First-principles data

surface reaction CH3C_ads → CH2C_ads + H_ads on single-crystal Ru(0001) by harmonic transition-state theory on optB88-vdW//rev-vdW-DF2 (remark: the same calculation in rev-vdW-DF2 missed its lab check on barriers) → log10(kf/s⁻¹) at 200 °C 7.3, log10(kf/s⁻¹) at 300 °C 8.1, log10(kf/s⁻¹) at 400 °C 8.7, base-10 logarithm of the per-site reverse rate constant in s⁻¹ at 300 °C and unit coverages 8.0
polar o-phase (Pca21) Hf0.5Zr0.5O2 (010) film with 6 layers of metal ions and vacuum on both sides, P ∥ c, alternating Hf/Zr planes, 4 H2O(ads)/27 Å² on each face by one-shot HSE06 on r2SCAN+rVV10 orbitals and geometries (remark: not checked against measurements; some molecules are loosely bound and turn easily; sensitive to the arrangement of H; the k-mesh can miss a band edge) → ionisation potential averaged over the two faces 8.61 eV, electron affinity referenced to the mean vacuum level of the two surfaces 2.72 eV, theoretical band-gap energy (counting any surface states) 5.89 eV
interstitial H atom in the vicinity of the a-HfO2/a-Al2O3 interface, d = 0.8 Å from interface 2 into a-Al2O3, bonding: 1 O (q = +1), 2 Hf (q = -1) by r²SCAN (remark: one site in one model; shallow levels aren't counted; its depth differs with its charge) → energetically favored charge state with the Fermi level at the top of the valence band of amorphous HfO2 1 e, most stable charge state when EF lies at the CBM of a-HfO2 -1 e
single Au atom on free-standing graphene with a single C vacancy (biaxial tension, 4%) by r2SCAN+rVV10 (remark: not checked against measurements; leaving the opening costs more) → barrier to cross the sheet from its landing position 1.23 eV